When the N_O–N_O center in ferroelectric orthorhombic HfO₂ (ground-state structure at each charge state q) is calculated with HSE06 hybrid DFT (remark: the spin is unsure; not checked against measurements), the change in formation energy at a hydrostatic volume change of -1.5% (charge +2, Fermi level at the valence band top) is 157 meV, the change in formation energy at a hydrostatic volume change of +1.5% (charge +2, Fermi level at the valence band top) is -164 meV, the change in formation energy at -2% biaxial strain in the (001) plane (charge +2, Fermi level at the valence band top) is 243 meV, the change in formation energy at +2% biaxial strain in the (001) plane (charge +2, Fermi level at the valence band top) is -219 meV, the change in formation energy at -1% strain under uniaxial stress along [100] (charge +2, Fermi level at the valence band top) is 28 meV and the change in formation energy at +1% strain under uniaxial stress along [100] (charge +2, Fermi level at the valence band top) is -27 meV.
When the B_C–Mg_Si center in 4H-SiC (ground-state structure at each charge state q) is calculated with HSE06 hybrid DFT (remark: not checked against measurements), the change in formation energy at a hydrostatic volume change of -1.5% (charge -2, Fermi level at the valence band top) is 274 meV, the change in formation energy at a hydrostatic volume change of +1.5% (charge -2, Fermi level at the valence band top) is -271 meV, the change in formation energy at -2% biaxial strain in the (001) plane (charge -2, Fermi level at the valence band top) is 690 meV, the change in formation energy at +2% biaxial strain in the (001) plane (charge -2, Fermi level at the valence band top) is -1035 meV, the change in formation energy at -1% strain under uniaxial stress along [100] in the most favourable orientation (charge -2, Fermi level at the valence band top) is 31 meV and the change in formation energy at +1% strain under uniaxial stress along [100] in the most favourable orientation (charge -2, Fermi level at the valence band top) is -243 meV.